Computed values

Formula	Space group	Case	Theory	Remark	net magnetization [μB per atom]
ScVO2Se2	No. 187	-	PBE+D3(BJ)	doubtful	0.04
MnFe2	C2/m	+2.4% uniaxial strain along [001]	WC	-	0.00
Cu2CoSnS4	No. 42	+2% axial strain in the [010] direction	DFT-LDA	-	0.00
TiV2NbO8	No. 12	(010) plane strained biaxially by +2.4%, remaining dimensions unchanged	DFT (PBEsol)	-	0.25
CoAg	R-3m	at 9 GPa	DFT (PBE)	-	0.84
Fe3Co3S8	R-3m	+3% biaxial strain in the (0001) plane	WC	-	0.24
CoCu	No. 187	-	DFT-LDA	-	0.71
SbNi2GaO6	No. 146	-	r2SCAN meta-GGA	-	0.00
CoCu4	P-1	-	r2SCAN meta-GGA	-	0.00
Co2Ni	No. 8	+1% axial strain in the [001] direction	DFT (PBEsol)	-	1.29
MgCu6O7	C2/m	-	r2SCAN meta-GGA	-	0.27
SrCaRu2O6	No. 121	-	DFT (PBEsol)	-	0.31
YAgV2O6	No. 31	-	PBE+U	-	0.00
Na2V6O13	No. 12	-	PBE+U	-	0.29
PdRuFe4	Cmme	-	DFT-LDA	-	1.88
TiF3	-	sheet, -1% biaxial strain in its plane	r2SCAN meta-GGA	-	0.25